Simulation summary

formula	space group	case	theory	calculated maximum gap around the Fermi energy [eV]	calculated energy gap between occupied and unoccupied states [eV]
calcium tantalum nitride Ca3TaN3	No. 63	neutral interstitial argon atom, 28-atom cell	LDA	0.605	0.605